{"compound": "Sr6SeS5", "space_group": "C2/m", "system": "interstitial Se, in the growth that favours it most", "method": "r2SCAN+rVV10 with HSE06 band edges", "E_form at the VBM (q = +1) [eV]": 1.22, "E_form at the VBM (q = 0) [eV]": 1.62, "E_form at the VBM (q = -2) [eV]": 8.14}